RbPd(SO4)2 in P-1
functional: r2SCAN meta-GGA
rubidium 4p occupation number per atom: 6.0
mean energy of the filled rubidium 4p states measured from the valence band edge: -8.18 eV
palladium 4d occupation number per atom: 8.3
mean energy of the filled palladium 4d states measured from the valence band edge: -2.05 eV
sulfur 3p occupation number per atom: 1.2
mean energy of the filled sulfur 3p states measured from the valence band edge: -6.31 eV

BaTiIr in P4/nmm
functional: r2SCAN meta-GGA
barium 5p occupation number per atom: 6.0
mean energy of the filled barium 5p states measured from the Fermi level: -14.17 eV
titanium 3d occupation number per atom: 2.9
mean energy of the filled titanium 3d states measured from the Fermi level: -2.53 eV
iridium 5d occupation number per atom: 8.2
mean energy of the filled iridium 5d states measured from the Fermi level: -3.12 eV

Nb2Co2AlBi in I-42d
functional: r2SCAN meta-GGA
bismuth 6s occupation number per atom: 1.5
mean energy of the filled bismuth 6s states measured from the valence band edge: -11.74 eV
bismuth 6p occupation number per atom: 3.5
mean energy of the filled bismuth 6p states measured from the valence band edge: -3.49 eV

Pd3AgSb8 in R-3
functional: r2SCAN meta-GGA
palladium 4d occupation number per atom: 9.2
mean energy of the filled palladium 4d states measured from the Fermi level: -3.90 eV
silver 4d occupation number per atom: 9.7
mean energy of the filled silver 4d states measured from the Fermi level: -5.57 eV
antimony 5s occupation number per atom: 1.7
mean energy of the filled antimony 5s states measured from the Fermi level: -9.32 eV

Ti3SbTe3 in P63/m
functional: r2SCAN+rVV10
titanium 3d occupation number per atom: 2.9
mean energy of the filled titanium 3d states measured from the Fermi level: -1.88 eV
antimony 5s occupation number per atom: 1.6
mean energy of the filled antimony 5s states measured from the Fermi level: -9.73 eV
antimony 5p occupation number per atom: 3.8
mean energy of the filled antimony 5p states measured from the Fermi level: -2.99 eV

Cu6GaSn in P-6m2
functional: r2SCAN meta-GGA
copper 3d occupation number per atom: 9.8
mean energy of the filled copper 3d states measured from the Fermi level: -3.34 eV
gallium 4s occupation number per atom: 1.4
mean energy of the filled gallium 4s states measured from the Fermi level: -6.86 eV
gallium 4p occupation number per atom: 2.8
mean energy of the filled gallium 4p states measured from the Fermi level: -3.75 eV

C7H9AuCl2N in C2/m
functional: r2SCAN+rVV10
nitrogen 2p occupation number per atom: 3.6
mean energy of the filled nitrogen 2p states measured from the valence band edge: -5.21 eV
hydrogen 1s occupation number per atom: 0.7
mean energy of the filled hydrogen 1s states measured from the valence band edge: -4.94 eV
gold 5d occupation number per atom: 9.3
mean energy of the filled gold 5d states measured from the valence band edge: -2.93 eV

Y5ZnAl4 in P4/mmm
functional: r2SCAN meta-GGA
yttrium 4d occupation number per atom: 2.3
mean energy of the filled yttrium 4d states measured from the Fermi level: -2.00 eV
zinc 3d occupation number per atom: 9.9
mean energy of the filled zinc 3d states measured from the Fermi level: -7.21 eV
aluminum 3p occupation number per atom: 2.2
mean energy of the filled aluminum 3p states measured from the Fermi level: -2.16 eV

LaTi2Pt2 in I4/mmm
functional: r2SCAN meta-GGA
platinum 5d occupation number per atom: 8.8
mean energy of the filled platinum 5d states measured from the Fermi level: -4.36 eV

NbSbF10 in P-1
functional: r2SCAN+rVV10
fluorine 2p occupation number per atom: 5.5
mean energy of the filled fluorine 2p states measured from the valence band edge: -1.64 eV

Ba2Sr2CaTi5O15 in Pm
functional: r2SCAN meta-GGA
barium 5p occupation number per atom: 5.9
mean energy of the filled barium 5p states measured from the valence band edge: -10.25 eV
titanium 3d occupation number per atom: 2.0
mean energy of the filled titanium 3d states measured from the valence band edge: -3.26 eV
oxygen 2p occupation number per atom: 5.1
mean energy of the filled oxygen 2p states measured from the valence band edge: -2.27 eV

Mg6PdAu in I4/mmm
functional: r2SCAN meta-GGA
palladium 4d occupation number per atom: 9.7
mean energy of the filled palladium 4d states measured from the Fermi level: -3.12 eV
gold 5d occupation number per atom: 9.8
mean energy of the filled gold 5d states measured from the Fermi level: -5.32 eV